DFT results

Calculations on EuPd2Sb2 in P4/nmm with PBE+U yield a total magnetic moment per atom of 0.00 μ_B/atom. With PBE, we obtain for GeSiCSn in Cm a volume per atom of 19.3 A^3/atom. With HSE06, we obtain for Pb3S2Se in P-3m1 (under biaxial strain of -1.6% in the (0001) plane) a theoretical direct band gap of 0.399 eV. With PET-OMAD-S (machine-learned potential), we obtain for Y6ScAlN8 in R-3m a C44 of 117.8 GPa, a Voigt-Reuss-Hill Poisson ratio ν_VRH of 0.241, a speed of sound (longitudinal, polycrystalline) of 7.502 km s⁻¹, a vt (polycrystal) of 4.382 km s⁻¹ and a Debye temperature ΘD from the average sound velocity of 613.3 K. Calculations on K2SeBr6 in Fm-3m (+0.5% [110] uniaxial strain) with r2SCAN (remark: doubtful) yield a hole conductivity effective mass (directional harmonic mean) of 1.081 m_0. With PET-OMAD-S (machine-learned potential), we obtain for Ga2PAs in P3m1 a modulus of rigidity (Hill average) of 40.14 GPa, an aggregate Young's modulus Y (VRH) of 101.1 GPa, a C11 of 131.0 GPa, a C12 of 51.05 GPa, a C13 of 29.64 GPa and a C33 of 148.6 GPa. Calculations on 2H-WSe2 in P63/mmc (under biaxial strain of +3% in the (0001) plane) with PBE+D3(BJ) (remark: doubtful) yield a static εr of 13.6. Measurements on unstrained WSe2 (P63/mmc) find a static permittivity of 9 (along c). Calculations on Y6CoBr10 in P-1 with PBEsol yield a maximum local spin moment of 0.130 μ_B. With LDA, we obtain for fluorite-type CoSi2 an electronic DOS in a window of about ±0.2 eV centered on the Fermi energy of 0.350 states/eV per atom and an average Fermi velocity of 7.406 10⁵ m/s. Calculations on GeSiO4 in P21/c with r2SCAN yield a hole conductivity effective mass (directional harmonic mean) of 1.282 m_0. Calculations on Sr2HfTiO6 in I4/m (+3.6% biaxial strain in the (001) plane, other dimensions held) with PBEsol yield a conduction-band effective mass of 0.74 m_0. With PBEsol, we obtain for wurtzite AlSb (under biaxial strain of -0.75% in the (10-10) plane) a unit-cell edge length c of 7.106 Å, a theoretical density of 4.254 g/cm^3, a mean NN distance of 2.658 Å, a shortest bond length from Sb to its first coordination sphere of 2.658 Å, a maximum distance from Sb to its first-shell neighbors of 2.665 Å and an out-of-plane strain ε⊥ for the (10-10) orientation of 0.519 %. When unstrained AlSb (cubic, F-43m) is measured, the density is 4.26 g/cm³ (298 K). With SevenNet-0 (machine-learned potential), we obtain for Hg4Se3Te in P3m1 a modulus of rigidity (Hill average) of 7.44 GPa, an aggregate Young's modulus Y (VRH) of 20.98 GPa, a C11 of 47.78 GPa, a C12 of 36.32 GPa, a C13 of 31.46 GPa and a C33 of 58.33 GPa. Calculations on MgGeO2 in P4mm (at 3 GPa) with GLLB-SC yield a hole conductivity effective mass (directional harmonic mean) of 1.783 m_0. Calculations on InAlP2 in P-4m2 (uniaxial ε_[110] = +1%, ε⊥ = 0) with MS2 yield a theoretical direct band gap of 2.164 eV. In the lab, Al0.5In0.5P (alloy, F-43m) shows a smallest direct gap of 2.61 eV (film, 6e+17 carriers per cm³, p-type cladding layer in laser structure, photoreflectance). With GLLB-SC, we obtain for CdZnS2 in P-4m2 a conduction-band effective mass of 0.19 m_0.